Computed values

crystal & symmetry & lab value & theory & calculated band gap [eV] \\
\hline
Li2WO4 & P-1, triclinic & Li2WO4 (R-3): optical gap = 3.5 eV (indirect-transition Tauc fit, Kubelka-Munk Tauc plot) & DFT-r2SCAN & 3.7 \\
ferruccite (NaBF4) & Cmcm & - & DD-r2SCANH & 15.6 \\